formula & case & theory & remark & minimum O-Ru distance between adsorbate O and surface Ru [Å] \\
\hline
O2 on O-precovered Ru(0001) (quarter monolayer, hcp hollows, 2×2 periodicity) & not dissociated, surface concentration 0.99E14 cm-2 & RPBE & at best metastable, as a reacted form is lower in r2SCAN+rVV10 & 1.99 \\